Within r2SCAN+rVV10, the reaction C6H5S* + H2O → PhSH + OH* at a full inhibitor layer of benzenethiol (bound by PhSH → C6H5S* + ½ H2; 1.9 per nm²) on bare Ru(0001) (1.57 nm² cell) is found to have a Bader partial charge on the reacting S atom in the transition-state structure of 0.00 e, a Bader partial charge on the reacting O atom in the transition-state structure of -1.14 e and a Bader partial charge on the reacting H atom in the transition-state structure of 0.14 e.
The reaction [C2H5S2]* + Ru(tmm)(CO)3 → [C2H5S2]Ru(tmm)(CO)2* + CO (Ru(tmm)(CO)3 = tricarbonyl(trimethylenemethane)ruthenium) at a full inhibitor layer of 1,2-ethanedithiol (bound by ethanedithiol → C2H5S2* + ½ H2; 3.4 per nm²), less one molecule per cell, on bare TiN(100) (1.78 nm² cell) was studied in r2SCAN+rVV10 (remark: an unconfirmed saddle; the reference layer relaxed to a lower form), where its Bader partial charge on the reacting S atom in the transition-state structure equals -0.50 e, its Bader partial charge on the reacting Ru atom in the transition-state structure equals 0.88 e and its Bader partial charge on the reacting C atom in the transition-state structure equals 1.10 e.
Within r2SCAN+rVV10, the reaction [C2H4S2]H* + Hf(NMe2)4 → [C2H4S2]Hf(NMe2)3* + HNMe2 (Hf(NMe2)4 = tetrakis(dimethylamido)hafnium) at a full inhibitor layer of 1,2-ethanedithiol (bound by ethanedithiol + NH2* → C2H5S2* + NH3; 3.4 per nm²) on amorphous Si3N4 with 4.3 NH2 and 4.3 NH per nm² (1.16 nm² cell) (remark: one patch of a glass that a learned potential made; the reference layer relaxed to a lower form; the slab has a lower form) is found to have a Bader partial charge on the reacting S atom in the transition-state structure of -0.33 e, a Bader partial charge on the reacting H atom in the transition-state structure of 0.22 e, a Bader partial charge on the reacting Hf atom in the transition-state structure of 2.41 e and a Bader partial charge on the reacting N atom in the transition-state structure of -1.24 e.
The reaction C4H9S* + H2 → BuSH + H* at a full inhibitor layer of butanethiol (bound by BuSH + OH* → C4H9S* + H2O; 3.8 per nm²) on OH-terminated disordered RuO$_{2}$ layer on Ru(0001) at 3.8 OH/nm², modelling native ruthenium oxide (surface cell area 1.57 nm²) was studied in r2SCAN+rVV10 (remark: a structure isn't fully relaxed; its electronic state is in doubt; one patch of a glass that a learned potential made), where its Bader partial charge on the reacting S atom in the transition-state structure equals -0.17 e.
The reaction [C2H4S2]H* + Ru(EtCp)2 → [C2H4S2]Ru(EtCp)* + EtCpH (Ru(EtCp)2 = bis(ethylcyclopentadienyl)ruthenium) at a full inhibitor layer of 1,2-ethanedithiol (bound by ethanedithiol → C2H5S2* + ½ H2; 6.1 per nm²), less one molecule per cell, on clean Cu(111) (surface cell area 1.48 nm²) was studied in r2SCAN+rVV10 (remark: an unconfirmed saddle; the reference layer relaxed to a lower form), where its Bader partial charge on the reacting S atom in the transition-state structure equals 0.03 e, its Bader partial charge on the reacting H atom in the transition-state structure equals -0.03 e, its Bader partial charge on the reacting Ru atom in the transition-state structure equals 0.69 e and its Bader partial charge on the reacting C atom in the transition-state structure equals -0.06 e.
The reaction [C4H9S]* + Ru(tmm)(CO)3 → [C4H9S]Ru(tmm)(CO)2* + CO (Ru(tmm)(CO)3 = tricarbonyl(trimethylenemethane)ruthenium) at a full inhibitor layer of butanethiol (bound by BuSH → C4H9S* + H*; 2.5 per nm²), less one molecule per cell, on clean TiC(100) surface (surface cell area 1.21 nm²) was studied in r2SCAN+rVV10, where its Bader partial charge on the reacting S atom in the transition-state structure equals -0.15 e, its Bader partial charge on the reacting Ru atom in the transition-state structure equals 0.84 e and its Bader partial charge on the reacting C atom in the transition-state structure equals 0.37 e.
Within r2SCAN+rVV10, the reaction C4H9S* + H2 → BuSH + H* at a full inhibitor layer of butanethiol (bound by BuSH + OH* → C4H9S* + H2O; 5.7 per nm²) on w-CoO(0001) with a bridging OH density of 5.7 × 10¹⁴ cm⁻² (Co native oxide model) (surface cell area 1.40 nm²) (remark: an unconfirmed saddle; the reference surface relaxed to a lower form; the surface rearranged as it relaxed) is found to have a Bader partial charge on the reacting S atom in the transition-state structure of -0.13 e.